Calculated properties

Within DFT-PBEsol, FePt2 (001) (No. 141) (23.0 Å slab) is found to have a mean nearest-neighbour (NN) spacing of 2.672 Å, a slab thickness between the outermost nuclei of 21.08 Å and a minimum atomic pair distance r_min of 2.648 Å.
ordered Mg0.5Cd0.5S0.5Se0.5 (010) (No. 6) (10.4 Å slab) was studied in hybrid DFT (HSE06), where its mean nearest-neighbour (NN) spacing equals 2.470 Å, its slab thickness between the outermost nuclei equals 8.696 Å and its minimum atomic pair distance r_min equals 2.368 Å.
Within DFT (r2SCAN), Co4NiRu (110) (No. 38) (6.4 Å slab) is found to have a mean nearest-neighbour (NN) spacing of 2.366 Å, a slab thickness between the outermost nuclei of 5.402 Å and a minimum atomic pair distance r_min of 2.312 Å.
Pd8Pt2Sn (001) (No. 12) (11.9 Å slab) was studied in DFT (r2SCAN), where its mean nearest-neighbour (NN) spacing equals 2.706 Å, its slab thickness between the outermost nuclei equals 11.20 Å and its minimum atomic pair distance r_min equals 2.645 Å.
Ge2NiSr (001) (No. 63) (8.3 Å slab) was studied in DFT (r2SCAN), where its mean nearest-neighbour (NN) spacing equals 2.594 Å, its slab thickness between the outermost nuclei equals 6.576 Å and its minimum atomic pair distance r_min equals 2.323 Å.
Co3Fe3Ni2Pt2 (110) (No. 99) (3.9 Å slab) was studied in DFT-PBEsol, where its mean nearest-neighbour (NN) spacing equals 2.384 Å, its slab thickness between the outermost nuclei equals 2.209 Å and its minimum atomic pair distance r_min equals 2.322 Å.
The (001) surface of Hf4TiC2N3 (Immm) (7.9 Å film) was studied in DFT (r2SCAN), where its mean nearest-neighbour (NN) spacing equals 2.184 Å, its slab thickness between the outermost nuclei equals 6.253 Å and its minimum atomic pair distance r_min equals 2.150 Å.
Within DFT-PBEsol, a (010) slab of GeMoPt2Si2 (about 9 Å thick, orientation given in the ordered crystal's axes, with nickel in place of the outermost silicon) is found to have a mean nearest-neighbour (NN) spacing of 2.430 Å, a distance between the outermost atomic planes of 8.450 Å and a minimum distance d_min from a substitution site to any atom in the rest of the slab of 2.400 Å.
Within DFT (r2SCAN), the (11-20) surface of Cd2SnS2Se (P3m1) (5.9 Å film) is found to have a mean nearest-neighbour (NN) spacing of 2.620 Å, a slab thickness between the outermost nuclei of 4.315 Å and a minimum atomic pair distance r_min of 2.522 Å.
Within DFT (r2SCAN), FeIr2Rh (100) (No. 139) (7.6 Å slab) is found to have a mean nearest-neighbour (NN) spacing of 2.614 Å, a slab thickness between the outermost nuclei of 5.633 Å and a minimum atomic pair distance r_min of 2.603 Å.
Mg4MnSTe4 (100) (No. 82) (9.8 Å slab) was studied in DFT-PBEsol, where its mean nearest-neighbour (NN) spacing equals 2.608 Å, its slab thickness between the outermost nuclei equals 8.975 Å and its minimum atomic pair distance r_min equals 2.472 Å.
AlIrSc2 (110) (No. 123) (7.0 Å slab) was studied in DFT (r2SCAN), where its mean nearest-neighbour (NN) spacing equals 2.778 Å, its slab thickness between the outermost nuclei equals 4.782 Å and its minimum atomic pair distance r_min equals 2.645 Å.
CmAs (001) (No. 225) (14.5 Å slab) was studied in DFT-PBEsol, where its mean nearest-neighbour (NN) spacing equals 2.882 Å, its slab thickness between the outermost nuclei equals 11.75 Å and its minimum atomic pair distance r_min equals 2.840 Å.
Within hybrid DFT (HSE06), hexagonal lanthana (10-11) (8.9 Å slab) is found to have a mean nearest-neighbour (NN) spacing of 2.281 Å, a slab thickness between the outermost nuclei of 7.839 Å and a minimum atomic pair distance r_min of 2.166 Å.
Within hybrid DFT (HSE06), the (100) surface of HgZn2SSe2 (I-4m2) (8.0 Å film) is found to have a mean nearest-neighbour (NN) spacing of 2.403 Å, a slab thickness between the outermost nuclei of 6.641 Å and a minimum atomic pair distance r_min of 2.286 Å.
A 2D sheet of Br2CdI2Pb (No. 12) (4L) was studied in r2SCAN+D3(BJ), where its mean nearest-neighbour (NN) spacing equals 2.922 Å, its distance between the outermost atomic planes equals 23.38 Å and its average spacing between neighboring layers equals 6.592 Å.